DFT results

film of monoclinic Ba2ZnO3(001) on SnSe(100) (Pnma) / r²SCAN+rVV10 with HSE06 band edges / valence band discontinuity ΔE_v (positive if higher in Ba2ZnO3): -2.17 eV / conduction band discontinuity ΔE_c (positive if higher in Ba2ZnO3): 1.31 eV
β-Al0.5In0.25Ga1.25O3/β-Al1.25In0.25Ga0.5O3 interface on a (−201) β-AlIn0.5Ga0.5O3 substrate / a dielectric-dependent hybrid with spin–orbit coupling (remark: this method failed a lab check: barrier for holes) / valence band discontinuity ΔE_v (positive if higher in β-Al0.5In0.25Ga1.25O3): 0.328 eV
P63/m Nb3Te4(11-20) on Pnma MoO3(100) / r²SCAN+rVV10 / minimum atom–atom distance between film and substrate: 1.81 Å / interface dipole (ID): -2.04 eV
P63mc BeO(0001)A on R-3c LaAlO3(10-11), fit 2 / r²SCAN+rVV10 / work of separation: 2.73 J/m² / minimum atom–atom distance between film and substrate: 1.49 Å / interface dipole (ID): -1.02 eV
P6222 NbGe2(10-10) on F-43m AlAs(110) / r²SCAN+rVV10 (remark: this method failed a lab check: work of separation) / work of separation: 1.50 J/m²
film of cubic Y2O3(110) on cubic Lu2O3(110) / r²SCAN+rVV10 with HSE06 band edges / valence band discontinuity ΔE_v (positive if higher in Y2O3): -0.328 eV / conduction band discontinuity ΔE_c (positive if higher in Y2O3): -0.365 eV
Gd3Si5 on InAlP2(001) / r²SCAN with HSE06 band edges (remark: this method failed a lab check: a barrier's change between two contacts on one III–V crystal; this method failed a lab check: a barrier's change between two nitrides or other such compounds on Si or Ge; 4f levels left out) / Schottky barrier to the conduction band: 1.04 eV / Schottky barrier to the valence band: 1.19 eV
Hf3Nb2Al3N [P63/mcm, hexagonal], partner: MgO(001) / r²SCAN+rVV10 / adhesion energy per unit area on MgO(001) at the r²SCAN+rVV10 level: 1.28 J/m²
rhombohedral Bi2Te3(0001) deposited on rhombohedral Bi4Te3(10-14) / r²SCAN+rVV10 / work of separation: 0.277 J/m² / minimum atom–atom distance between film and substrate: 3.43 Å / interface dipole (ID): 0.245 eV
hexagonal Pt2B(0001) deposited on zinc-blende AlSb(111)B / r²SCAN+rVV10 / minimum atom–atom distance between film and substrate: 2.40 Å / interface dipole (ID): 0.422 eV
P63/mmc Pt2B(10-10) on Pnnm NiSb2(010) / r²SCAN+rVV10 / work of separation: 1.83 J/m² / minimum atom–atom distance between film and substrate: 2.54 Å / contact potential difference: 0.788 eV
rhombohedral Sb(0001) deposited on antifluorite Na2Te(111) / r²SCAN+rVV10 / minimum atom–atom distance between film and substrate: 3.23 Å / interface dipole (ID): 0.775 eV
Pm-3m KHgF3(110) on R-3m RbSmS2(10-14) / r²SCAN+rVV10 / work of separation: 0.964 J/m² / minimum atom–atom distance between film and substrate: 2.17 Å / interface dipole (ID): 0.957 eV
cubic VH2(111) deposited on hexagonal K3Sb(0001) / r²SCAN+rVV10 (remark: this method failed a lab check: work of separation) / work of separation: 0.434 J/m²
Tl on InAs(001) / r²SCAN with HSE06 band edges (remark: this method failed a lab check: a barrier's change between two contacts on one III–V crystal; this method failed a lab check: a barrier's change between two nitrides or other such compounds on Si or Ge) / Schottky barrier to the conduction band: -0.182 eV / Schottky barrier to the valence band: 0.431 eV
interface between Gd3Si5 and BeTe(110) / r²SCAN / specific interfacial energy: -0.0905 J/m²
Ir(111) bonded to Ga2O3(010) (β-gallia structure) / r²SCAN+rVV10 with HSE06 band edges / Schottky barrier to the conduction band: 1.39 eV [lab value: Ir on Ga2O3 (β): Schottky barrier for electrons = 1.29 eV (n-type, e-beam evaporated contact, ideality factor 1.45, I-V)]
orthorhombic V2B3(010) deposited on orthorhombic SrHfO3(010) / r²SCAN+rVV10 / minimum atom–atom distance between film and substrate: 1.96 Å / interface dipole (ID): 0.795 eV
I4/m Hf5Te4(110) on C2/m AlNbO4(20-1) / r²SCAN+rVV10 (remark: this method failed a lab check: work of separation) / work of separation: 1.26 J/m²
YGa3 [Pm-3m, cubic] / r²SCAN / weight gain in the first step of aluminum uptake: 36.2 %
rock-salt LiF(100) deposited on orthorhombic RbO(011) / r²SCAN+rVV10 / work of separation: 0.190 J/m² / minimum atom–atom distance between film and substrate: 2.95 Å / interface dipole (ID): 0.108 eV
TiO2(101) (P42/mnm) deposited on monoclinic ZnSiO3(100) / r²SCAN+rVV10 / work of separation: 1.38 J/m² / minimum atom–atom distance between film and substrate: 1.92 Å / interface dipole (ID): 1.48 eV
LiC9 [P6/mmm, hexagonal] / r²SCAN / atomic volume: 9 A^3/atom
hexagonal C(0001) deposited on trigonal MgI2(0001) / r²SCAN+rVV10 / minimum atom–atom distance between film and substrate: 3.83 Å / interface dipole (ID): -0.146 eV
rhombohedral Bi(0001)/cubic GaP(111)B / r²SCAN+rVV10 with HSE06 band edges (remark: this method failed a lab check: a barrier's change between two metals on one substrate) / Schottky barrier to the conduction band: 1.30 eV / Schottky barrier to the valence band: 0.910 eV
anatase TiO2 [I41/amd] / r²SCAN / elastic shear modulus: 62 GPa / tensile modulus: 168 GPa [lab value: TiO2 (phase not stated): Young's modulus = 290 GPa (ceramic); TiO2 (rutile, P42/mnm): shear modulus = 113.1 GPa]
ZnO/MgZnO (Mg fraction 0.1875) interface on a (0001) Cd0.25Zn0.75O substrate / HSE06 with spin–orbit coupling (remark: this method failed a lab check: barrier for holes) / valence band discontinuity ΔE_v (positive if higher in ZnO): 0.137 eV
film of cubic LiCl(100) on orthorhombic TcP3(100) / r²SCAN+rVV10 with HSE06 band edges / valence band discontinuity ΔE_v (positive if higher in LiCl): -2.96 eV / conduction band discontinuity ΔE_c (positive if higher in LiCl): 3.99 eV
P4/mmm MnAl(201) on F-43m ZnS(110) / r²SCAN+rVV10 (remark: this method failed a lab check: work of separation) / work of separation: 1.11 J/m²
Sc3MgO [P63/mmc] / r²SCAN / crystallographic density D_x: 3.20 g/cc / E_hull (compound itself excluded from the hull): 8 meV per atom / cohesive energy of the solid: 4.64 eV per atom / density of states at the Fermi level: 0.50 per eV per atom
ScTc2SiC [Cmcm, orthorhombic] / r²SCAN / enthalpy of formation: -0.5 eV per atom
β-Al0.25In0.5Ga1.25O3/β-(Al0.25Ga0.75)2O3 interface on a (−201) β-Al1.25In0.5Ga0.25O3 substrate / a dielectric-dependent hybrid with spin–orbit coupling (remark: this method failed a lab check: barrier for holes) / valence band discontinuity ΔE_v (positive if higher in β-Al0.25In0.5Ga1.25O3): 0.324 eV